First-principles data

MoSSe, two-dimensional (2D) nanosheet, ε_biax = -2% in plane by PBE0@PBE (remark: doubtful) => electron affinity 2.88 eV
monoclinic ordered In₀.₅Ga₀.₂₅Al₀.₂₅N (Pm) by PET-OMat-S (machine-learned potential) => volume 13.6 Å³/atom
orthorhombic K₂AgNbS₄ (Fddd) by PET-MAD-S 1.6 (machine-learned potential) => formation energy -1.22 eV/atom
tetragonal ordered ZnSe₀.₅Te₀.₅ (P-4m2) by PET-OMAD-S (machine-learned potential) => elastic constant C44 33.28 GPa, Poisson's ratio (Hill average) 0.301, longitudinal speed of sound in a polycrystal 3.995 km/s, transverse speed of sound in a polycrystal 2.132 km/s, elastic Debye temperature 242.1 K
Fe3Cu5 (P4mm) by DFT (PBEsol) => formation energy 0.11 eV/atom
VSnS₄, two-dimensional (2D) nanosheet by HSE06 hybrid DFT (remark: doubtful: the run may have ended in a false, metastable or unconverged electronic or spin state) => largest spin moment on one atom 1.212 μB
chalcopyrite ZnSnAs2 (I-42d), at 6 GPa by DFT (PBE) (remark: doubtful: the gap is so narrow that the bands may be crossed or inverted) => calculated band gap 0.14 eV; vs lab value: ZnSnAs2 (I-42d) at ambient pressure: band gap 0.7 eV
orthorhombic ordered AlAs₀.₅Sb₀.₅ (Pmn2₁), ε_[010] = -1.5%, uniaxial by GLLB-SC => hole mass (harmonic mean over directions) 0.347 m_e